Within PBE+D3(BJ), InB5N6 [P-62m] (remark: doubtful) is found to have a hole mass (harmonic mean over directions) of 0.750 m_e. Within DFT (PBEsol), sarcopside-type Ni3P2O8 (ε_[010] = +3%, uniaxial) (remark: doubtful) is found to have a hole mass (harmonic mean over directions) of 1.855 m_e.